DFT (PBEsol) run on NaYSn2O6 (space group P4/mmm) finished: hole conductivity effective mass (directional harmonic mean) = 1.536 m_0
DFT (PBEsol) run on strontium peroxide (SrO2) (space group I4/mmm), lattice fixed to that of BaO2 (remark: doubtful) finished: hole conductivity effective mass (directional harmonic mean) = 2.278 m_0
DFT (PBE) run on PbAgOF (space group P4/nmm) (remark: doubtful) finished: hole conductivity effective mass (directional harmonic mean) = 1.407 m_0
DFT (PBEsol) run on SnSi2O6 (space group C2) (remark: doubtful) finished: hole conductivity effective mass (directional harmonic mean) = 3.024 m_0
r2SCAN meta-GGA run on potassium hexafluorogermanate (K2GeF6) (space group P-3m1), uniaxial [0001] strain of -1.5% (remark: doubtful) finished: hole conductivity effective mass (directional harmonic mean) = 6.208 m_0
DFT (PBE) run on Cd4Zn2Se3Te3 (space group Cm), ε = -3.6% along [010], all other strain components zero finished: hole conductivity effective mass (directional harmonic mean) = 0.152 m_0, longitudinal stress in uniaxial tension (+) or compression (−) = -2.489 GPa
DFT (PBEsol) run on ZrSiC2 (space group P63mc) finished: hole conductivity effective mass (directional harmonic mean) = 0.701 m_0
DFT (PBEsol) run on AlGe2TaO6 (space group Fm-3m) (remark: doubtful) finished: hole conductivity effective mass (directional harmonic mean) = 0.412 m_0
PBE+D3(BJ) run on PbZnI4 (space group P3m1), (0001)-plane biaxial strain: -1.2% finished: hole conductivity effective mass (directional harmonic mean) = 0.826 m_0, E_strained − E_unstrained = 1.560 meV per atom, average in-plane stress (tensile positive) = -0.570 GPa
LAK run on HfGeO4 (space group Pnc2) (remark: doubtful) finished: hole conductivity effective mass (directional harmonic mean) = 1.716 m_0
DFT-LDA run on cadmium sulphide (CdS) (space group P63mc), (10-10) in-plane biaxial strain of +1%, no out-of-plane cell relaxation finished: hole conductivity effective mass (directional harmonic mean) = 0.252 m_0, E_strained − E_unstrained = 2.130 meV per atom, average in-plane stress (tensile positive) = 1.370 GPa [measured: unstrained CdS (wurtzite, zincblende): hole mass 0.8 m_e (300 K)]
PBE+U run on Pb3ZrTi2O9 (space group Cmm2), +2.25% shear, axes [010] and [100] (remark: doubtful) finished: hole conductivity effective mass (directional harmonic mean) = 0.603 m_0
DFT (PBEsol) run on CTi3O8 (space group P3m1) finished: hole conductivity effective mass (directional harmonic mean) = 1.645 m_0
DFT (PBE) run on SnSiO4 (space group I41md) finished: hole conductivity effective mass (directional harmonic mean) = 1.466 m_0
DFT (PBEsol) run on Hf2ZrSi3N8 (space group P1) finished: hole conductivity effective mass (directional harmonic mean) = 1.536 m_0
GFN1-xTB (tight binding) run on PbGeSi4N8 (space group Pm) finished: hole conductivity effective mass (directional harmonic mean) = 1.595 m_0
DFT (PBE) run on HfZrO4 (space group P-4m2) (remark: doubtful) finished: hole conductivity effective mass (directional harmonic mean) = 1.587 m_0
PW91 run on rutile titanium dioxide, +1.5% shear, axes [100] and [001] finished: hole conductivity effective mass (directional harmonic mean) = 3.256 m_0 [measured: unstrained TiO2 (anatase, I41/amd): hole mass 0.8 m_e]
WC run on Ba2ScNbO6 (space group Pmm2) (remark: doubtful) finished: hole conductivity effective mass (directional harmonic mean) = 1.605 m_0
DFT (PBEsol) run on BaSi6N8 (space group Imm2), +3.6% shear, axes [001] and [010] finished: hole conductivity effective mass (directional harmonic mean) = 1.765 m_0, E_strained − E_unstrained = 3.610 meV per atom, tangential stress = 2.704 GPa
DFT (PBEsol) run on BaSrHfSnO6 (space group P42/mmc), (001)-plane biaxial strain: -4.5% (remark: doubtful) finished: hole conductivity effective mass (directional harmonic mean) = 1.134 m_0
DFT (PBEsol) run on CsPbCl2Br (space group P4/mmm), uniaxial [100] strain of -3% finished: hole conductivity effective mass (directional harmonic mean) = 0.150 m_0, E_strained − E_unstrained = 6.819 meV per atom, longitudinal stress in uniaxial tension (+) or compression (−) = -1.994 GPa
PBEsol+D3(BJ) run on wurtzite aluminum nitride (space group P63mc), uniaxial [0001] strain of +0.5% finished: hole conductivity effective mass (directional harmonic mean) = 0.647 m_0
optB86b-vdW run on germanium carbide (GeC) (space group P63/mmc) finished: hole conductivity effective mass (directional harmonic mean) = 0.519 m_0